Computed values

Formula & Space group & Method & Result \\
\hline
vacancy-ordered double perovskite PtRb$_2$Br$_6$ & - & r2SCAN+rVV10 & ρ 5.07 g/cc; signed distance to the hull of all other phases (positive above) -129 meV per atom; E$_{coh}$ 3.04 eV/atom \\
tetragonal PdP$_4$S$_5$ & P4$_2$/mnm & r2SCAN & V/N 25.3 A^3/atom \\